{"formula": "non-crystalline In-Zn oxide of metal composition In:Zn = 1:5", "case": "Zn atom (bonded to 5 O; 2.55 Å from the defect) at interstitial H (charge +1; as a hydroxyl; nearest metals Zn at 2.4 Å, Zn at 2.5 Å, Zn at 2.5 Å, Zn at 2.6 Å and Zn at 2.6 Å)", "xc": "DFT-r2SCAN", "remark": "such values missed their lab check; a learned potential made the glass; includes a lasting rearrangement of the glass", "nuclear quadrupole coupling constant C_Q of ⁶⁷Zn [MHz]": 22.2, "ηQ": 0.38}